Simulation summary

Crystal & Symmetry & Method & Remark & net magnetic moment μ [μB per atom] \\
\hline
monoclinic K₂Ta₃Cl₉ & C2/m & r2SCAN+rVV10 & - & 0.00 \\
hexagonal RbZnP & P6₃/mmc & HSEsol & - & 0.00 \\
rhombohedral IrP₃H₆ & R32 & r2SCAN & - & 0.00 \\
Ba2AlUO6 & Fm-3m & r2SCAN+U & - & 0.00 \\
orthorhombic MgAl₂SiP₄ & Cmc2₁ & r2SCAN & - & 0.00 \\
cubic CsTlBr₃ & Fm3̄m & r2SCAN+rVV10 & - & 0.00 \\
orthorhombic LiTa₃B₆ & Amm2 & PBE & - & 0.00 \\
cubic Co₂TaGa & Fm3̄m & r2SCAN & - & 0.50 \\
rhombohedral Zr₂Pd₃AgIn₂ & R3m & r2SCAN & - & 0.00 \\
orthorhombic Na₂CaCl₄ & Imma & r2SCAN & - & 0.00 \\
Na3Cu(PO4)2 & C2/m & r2SCAN & - & 0.00 \\
Rb2O2 & Immm & r2SCAN & - & 0.00 \\
monoclinic LuBiO₄ & C2/c & PBE & - & 0.00 \\
orthorhombic NaLu₂NbO₆ & Pnnm & r2SCAN & - & 0.00 \\
cubic antiperovskite Ba₃BiN & - & PBE & - & 0.00 \\
monoclinic KTi₂VO₆ & C2/m & r2SCAN+rVV10 & the magnetic order is undecided & 0.20 \\
triclinic K₂Mn₅Cl₁₂ & P1̄ & r2SCAN+U+rVV10 & - & 0.00 \\
elpasolite Rb₂KCoF₆ & - & r2SCAN & - & 0.00 \\
triclinic Co₂SbO₅ & P1 & r2SCAN+U & - & 0.00 \\
monoclinic La₂NiZrO₆ & P2₁/c & PBE & - & 0.00 \\
Nd2CuZn & Pm-3m & r2SCAN & 4f moments left out; the magnetic order is undecided & 0.09 \\
rhombohedral ZrH₃ & R3̄c & r2SCAN & - & 0.00 \\
CeLu2WO6 & R3 & r2SCAN & - & 0.00 \\
chalcopyrite BeCN₂ & - & r2SCAN & - & 0.00 \\